First-principles data

CGe4Si7 (No. 8)
functional: r2SCAN
bulk modulus: 95 GPa

Cd3HgZn2Te6 (P3m1), at 6 GPa
functional: PBE
electron effective mass m*: 0.07 m_0